Formula	Symmetry	System	Functional	Remark	Result
Rb₂TeCl₄I₂	I4/mmm	external pressure of 4.5 GPa	r2SCAN+D3(BJ)-ATM	-	mean atomic volume 29.1 A^3/atom
Si₄C₃Ge	P-43m	-1.5% (001) biaxial strain	PBEsol	-	mean atomic volume 12.4 A^3/atom
Co₂ZnGe₂	P-3m1	-	PBEsol	without LO-TO splitting	ω_max(Γ) 298 1/cm
SnSiC	P-3m1	-	r2SCAN	-	DOS within ~0.2 eV of EF 0.080 states/eV per atom